Simulation summary

ZnAl (No. 129) was studied in DFT (r2SCAN), where its ρ equals 5.06 g/cm³, its energy relative to the most stable decomposition products equals 22 meV per atom, its cohesive energy equals 2.51 eV/atom and its electronic DOS g(E_F) equals 0.27 per eV per atom.
Within DFT-PBE, the (010) surface of Th2Ga3 (Cmcm) is found to have an electron work function of 2.72 eV.
ordered HfNI0.5Br0.5 (No. 11) was studied in r2SCAN+D4, where its ρ equals 8.16 g/cm³ and its energy relative to the most stable decomposition products equals 23 meV per atom.
Within DFT-PBE, the PaOs (211) surface (No. 221) is found to have an electron work function of 3.52 eV.
the CsPt2B2 (101) surface (No. 139) was studied in r2SCAN+rVV10, where its electron work function equals 3.88 eV.
Within VASP (PBEsol with hybrid band edges), a crystal of CdTe grown at anion share 1 and a temperature of 900 °C, with sodium doping of 10^19.5 per cm³ (remark: in holes, at the solubility limit) is found to have a log₁₀ of the upper limit on doping in cm⁻³ of 17.34.
Within DFT-PBE, BaPtCd (No. 62) is found to have a magnetization M of 0.00 μ_B/atom.
The (110) surface of RbPaO3 (Pm-3m) was studied in r2SCAN+rVV10, where its surface energy equals 1.24 J m-2.
Within PBE barriers and bonds in kinetic Monte Carlo, palladium homoepitaxy on the (100) surface at a growth temperature of 390 K and a growth rate of 0.001 ML/s is found to have a log₁₀ of the island number density in cm⁻² of 12.09 and a seed-layer fraction not covered at 1 monolayers of 9.69 %.
Within r2SCAN+rVV10, ordered Ba0.5Sr0.5F2 (No. 129) is found to have a self-trapping energy E_ST of a hole of 1.88 eV and a self-trapped hole level depth of 4.54 eV.
Within r2SCAN+rVV10, La4Sn3Sb8 (No. 12) is found to have a magnetization M of 0.00 μ_B/atom.
Within DFT (r2SCAN), the 3R-calcium disilicide (11-20) surface (No. 166) is found to have an electron work function of 3.19 eV.
the CaIrSi3 (100) surface (No. 107) was studied in DFT (r2SCAN), where its electron work function equals 4.09 eV.
CaBiO2Br (No. 107) was studied in DFT (r2SCAN), where its ρ equals 6.06 g/cm³ and its cohesive energy equals 4.39 eV/atom.
Within our DFT code (PBE), a layer of AlIn3PAs3 on +0.7%-strained AlGaAsSb, starting with the cation plane (remark: positive if it keeps its carrier in the second material) is found to have a valence-band lineup of 0.433 eV and a CBO of -0.207 eV.
Within DFT (r2SCAN), EuO(OH) (P21/m) (remark: the magnetic order is undecided) is found to have a maximum local moment m_max of 5.96 μB, a magnetization of 1.48 T and an energy change from FM to the most stable non-FM ordering of 0.0 meV per magnetic atom.
Within DFT (r2SCAN), Zr3AlN (No. 63) is found to have an enthalpy of formation of -1.09 eV/atom.
Within VASP (PBE+U), the Li–O pair defect (host: Ga21In15N36, thickness: 10 nm) is found to have a log10 of the trap-assisted (SRH) recombination lifetime of -7.20 s.
La2Ni2I (No. 194) was studied in r2SCAN+rVV10, with faces that a learned potential relaxed and DFT didn't, where its energy of formation of a 5 nm nanocrystal based on surface slabs optimised with an ML potential instead of DFT equals -0.591 eV/atom.
Within DFT (r2SCAN), the (100) surface of CaZrNi4 (F-43m) (another cut, no spin) is found to have a surface energy of 1.66 J m-2.
NaSrPd4 (No. 65) was studied in DFT (r2SCAN), where its enthalpy of formation equals -0.36 eV/atom.
Within DFT (r2SCAN), AcTlSi (No. 74) is found to have a ρ of 9.01 g/cm³, a cohesive energy of 3.89 eV/atom and an electronic DOS g(E_F) of 0.267 per eV per atom.
Zr2AlN MAX phase was studied in r2SCAN+rVV10, where its enthalpy of formation equals -1.24 eV/atom.
the ThCuP2 (112) surface (No. 129) was studied in DFT (r2SCAN), where its molecular NH3 adsorption energy (DFT, r2SCAN) equals -1.15 eV.